* monoclinic hafnium oxide (space group No. 14), Br at the O position, O site, CN = 3 (Hf), d_avg = 2.08 Å, M = 0 μB (q = +3), 1 μB (q = +2): HSE06 (remark: it has rearranged away from the named sites; a lower electronic state was found; one charge is never the lowest (negative U); the host also self-traps holes; such barriers missed their lab check, and real ones can be far lower) classical hole capture barrier at charge +2 from the configuration coordinate diagram 0.16 eV, Marcus barrier height for hole trapping at the defect with charge +2 0.17 eV
* 4H-silicon carbide, Be at the Si position, h configuration on the Si sublattice, M(q = -1) = 1 μ_B, M(q = -2) = 0 μ_B: DD-r2SCAN (remark: the carrier changes its orbital on the way; from an extrapolated curve; such barriers missed their lab check, and real ones can be far lower) classical hole capture barrier at charge -2 from the configuration coordinate diagram 0.37 eV
* beta-silicon nitride, As at the N position, N sublattice position coordinated by 3 Si atoms, mean separation 1.74 Å, total spin magnetization 1 μB (charge state +1), 0 μB (charge state 0), metastable state of the +1 defect: r²SCAN (remark: one charge is never the lowest (negative U); from an extrapolated curve; such barriers missed their lab check, and real ones can be far lower) classical hole capture barrier at charge 0 from the configuration coordinate diagram 0.11 eV, Marcus barrier height for hole trapping at the defect with charge 0 0.13 eV
* wurtzite gallium nitride (space group No. 186), Ru at the Ga position, total magnetization (μB): 0 for q = +1, 1 for q = 0: r²SCAN (remark: such barriers missed their lab check, and real ones can be far lower) classical electron trapping barrier from configuration-coordinate potential energy curves, defect charge +1 before capture 0.02 eV, Marcus barrier height for electron trapping at the defect with charge +1 0.02 eV, classical hole capture barrier at charge 0 from the configuration coordinate diagram 0.91 eV, Marcus barrier height for hole trapping at the defect with charge 0 0.87 eV
* monoclinic ZrO2 (space group P21/c), Te on O's site, on the O site with 3 Zr neighbours at a mean 2.09 Å, net spin 0 μB at charge +2 and 1 μB at charge +1, in a metastable form at charge +1: r²SCAN (remark: it has rearranged away from the named sites; one charge is never the lowest (negative U); from an extrapolated curve; such barriers missed their lab check, and real ones can be far lower) classical electron trapping barrier from configuration-coordinate potential energy curves, defect charge +2 before capture 0.01 eV
* diamond cubic silicon (space group No. 227), defect pair of a substitutional Au impurity and a substitutional Te impurity, total magnetization (μB): 1 for q = 0, 0 for q = -1: r²SCAN (remark: the carrier changes its orbital on the way; such barriers missed their lab check, and real ones can be far lower) classical electron trapping barrier from configuration-coordinate potential energy curves, defect charge 0 before capture 0.01 eV, Marcus barrier height for electron trapping at the defect with charge 0 0.01 eV, Marcus barrier height for hole trapping at the defect with charge -1 0.82 eV